- Ru2NiGa2 (space group I4mm): r2SCAN formation energy per atom -0.17 eV/atom
- PtSn₂Te₆ (space group P3̄m1): r2SCAN (remark: doubtful: it includes the strain energy of another functional's geometry) formation energy per atom -0.24 eV/atom
- Pb₂CaBr₆ (space group R3̄m): MS0 (remark: doubtful: it includes the strain energy of another functional's geometry) formation energy per atom -1.40 eV/atom
- In₆NiCuPd₄ (space group I4/mmm): r2SCAN+rVV10 formation energy per atom -0.40 eV/atom
- Ga₃Ag₇ (space group C2/m): SevenNet-0 (machine-learned potential) formation energy per atom -0.04 eV/atom
- uranium antimonide (USb) (space group P6₃/mmc), starting from the wurtzite structure: PBEsol formation energy per atom 0.53 eV/atom; vs measured: USb (Fm-3m): formation enthalpy = -138.5 kJ/mol, or -0.7177 eV/atom (298.15 K, direct reaction calorimetry)
- 4H-zinc selenide, P63mc starting geometry (form 2): LDA (remark: doubtful: it includes the strain energy of another functional's geometry) formation energy per atom -0.64 eV/atom; vs measured: ZnSe (α, F-43m): formation enthalpy = -157.8 kJ/mol (298.15 K, second-law evaluation, uncertainty 13, torsion-effusion vapour pressure)
- Ta₇ZrC₄ (space group Pm): HSE06 formation energy per atom -0.74 eV/atom
- Co4GeSi (space group P4/mmm): PBEsol formation energy per atom -0.06 eV/atom
- Nb2WO8 (space group Cm): WC (remark: doubtful: it includes the strain energy of another functional's geometry) formation energy per atom -2.53 eV/atom
- Bi₂SnHf₆ (space group P6̄2c): rMS-RPBEl (remark: doubtful: it includes the strain energy of another functional's geometry) formation energy per atom -0.17 eV/atom
- Fe3Co4Si (space group I4/mmm): PBEsol formation energy per atom -0.21 eV/atom